DFT results

HSE06 predicts that Mg$_{3}$CdS$_{4}$ in #65 has a HSE06 bulk modulus of 80 GPa, a HSE06 shear modulus G of 49 GPa and a Young's modulus E from the HSE06 hybrid functional of 123 GPa.

HSE06 predicts that HfVF$_{6}$ in #225 has a HSE06 bulk modulus of 80 GPa, a HSE06 shear modulus G of 35 GPa and a Young's modulus E from the HSE06 hybrid functional of 91 GPa.

HSE06+D3 predicts that MgSb$_{4}$Te$_{7}$ in #164 (remark: relaxed again to a c axis 6% shorter than its try's) has a HSE06 bulk modulus of 46 GPa, a HSE06 shear modulus G of 28 GPa and a Young's modulus E from the HSE06 hybrid functional of 70 GPa.

HSE06 gives monocalcium aluminate in #63 a HSE06 bulk modulus of 198 GPa, a HSE06 shear modulus G of 120 GPa and a Young's modulus E from the HSE06 hybrid functional of 300 GPa.

HSE06 gives ZnGaAsS in #160 a HSE06 bulk modulus of 72 GPa, a HSE06 shear modulus G of 41 GPa and a Young's modulus E from the HSE06 hybrid functional of 103 GPa.

HSE06 gives BaZrN2 in P4/nmm a HSE06 bulk modulus of 109 GPa, a HSE06 shear modulus G of 44 GPa and a Young's modulus E from the HSE06 hybrid functional of 117 GPa.

HSE06+D3 predicts that manganese bismuth telluride in #166 has a HSE06 bulk modulus of 45 GPa, a HSE06 shear modulus G of 26 GPa and a Young's modulus E from the HSE06 hybrid functional of 66 GPa.

HSE06 predicts that ZnGaAlTe$_{4}$ in #82 has a HSE06 bulk modulus of 32 GPa, a HSE06 shear modulus G of 21 GPa and a Young's modulus E from the HSE06 hybrid functional of 52 GPa.